Simulation summary

According to HSE06 on r²SCAN geometries, an O atom (bonded to 2 Ga and 1 Zn; 2.88 Å from the defect) at interstitial H (charge -1; as a hydroxyl; nearest metals Ga at 2.6 Å, Zn at 2.6 Å, Ga at 2.7 Å, Zn at 2.7 Å and In at 3.0 Å) in a-InGaZnO4 cooled at a rate of 270 × 10¹² K/s (remark: such values missed their lab check; a learned potential made the glass; it may ionize in a larger cell; metals trap two of the electrons, and in HSE06 such forms are almost never as stable as charge +1; includes a lasting rearrangement of the glass) has a ¹⁷O NMR quadrupolar coupling parameter C_Q of 5.93 MHz.